First-principles data

* TaNbN2 (P-6, #174), tantalum-site tungsten (3-fold site), x_W = 11.1%: GGA-PBEsol near-Fermi-level density of states (DOS, window half-width ≈ 0.4 eV) 0.163 states/eV per atom